DFT results

ordered Hf0.25Zr0.5Ti0.25N (Pmm2, No. 25) | r2SCAN | energy of formation -1.9 eV/atom